LDA gives GeH₄ (space group I4̄3m, cubic) a volume of 11.7 Å³/atom. PET-OMat-S (machine-learned potential) predicts that a free-standing 2D crystal of SnZrS₂Se₂ (remark: without LO-TO splitting) has a highest zone-center phonon frequency of 311 cm-1. PBEsol predicts that CsNiF₃ (space group Pm3̄m, cubic) (remark: not the ground state) has a bulk modulus of 81 GPa. HSE06 gives SiS₂ (space group C2/c, monoclinic) a calculated smallest direct gap of 2.883 eV. r2SCAN gives Ta2Ti3Si4 (space group P21/c) a density of 7.624 g/cm³, a mean distance to the nearest neighbour of 2.488 Å, a lattice constant a of 6.651 Å, a lattice constant b of 6.631 Å, a lattice constant c of 6.464 Å and a β of the conventional cell of 109.3 °. optB86b-vdW gives Ta2Se3 (space group P21/m) (-1.5% biaxial strain in the (001) plane) a density of states within about 0.2 eV of the Fermi level of 0.422 states/eV per atom. LDA gives MnCuZn₆ (space group P4/mmm, tetragonal) (+1% biaxial strain parallel to (001)) a calculated band gap of 0.00 eV. rev-vdW-DF2 predicts that HfW₂S₈ (space group P3̄m1, trigonal) has a hole mass (harmonic mean over directions) of 0.727 m_e. r²SCAN+rVV10 gives NiPdIn₂ (space group Pmm2, orthorhombic) (-0.5% biaxial strain parallel to (001)) a density of states within about 0.4 eV of the Fermi level of 0.382 states/eV per atom, an energy relative to the unstrained cell of 0.512 meV/atom and a mean in-plane stress, positive in tension of -1.067 GPa. r2SCAN predicts that CuO (space group R3m, rhombohedral) has a lattice constant a of 3.118 Å, a lattice constant c of 23.84 Å, a density of 5.921 g/cm³ and a mean distance to the nearest neighbour of 1.916 Å. Experimentally, CuO (tenorite, C2/c) has a density of 6450 kg/m³, or 6.45 g/cm³. PBEsol+DMFT predicts that MnRe₂O₈ (space group P3̄m1, trigonal) (+1.5% biaxial strain parallel to (0001)) (remark: not the ground state) has a largest lasting moment of a d shell in the paramagnet of 4.763 μB and a largest instantaneous moment of a d shell of 4.788 μB. LDA predicts that ordered Pt₂Ge₀.₅Si₀.₅ (space group P4/mmm, tetragonal) has a density of states within about 0.2 eV of the Fermi level of 0.265 states/eV per atom. PBEsol+DMFT gives Fe2Cu4Al5In3 (space group C2) a largest lasting moment of a d shell in the paramagnet of 0.795 μB, a largest instantaneous moment of a d shell of 1.780 μB and a mass enhancement of the quasiparticles of 1.704. HSE06 predicts that Ga₄AsBi₃ (space group R3m, rhombohedral) has a density of states within about 0.2 eV of the Fermi level of 0.039 states/eV per atom. r2SCAN gives Cd₂Hg₂STe₃ (space group R3m, rhombohedral) a formation energy of -0.36 eV/atom. r2SCAN predicts that LaNbO₄ (space group I4₁/amd, tetragonal) (cell parameters taken from LuNbO₄) (remark: doubtful) has a hole mass (harmonic mean over directions) of 1.539 m_e.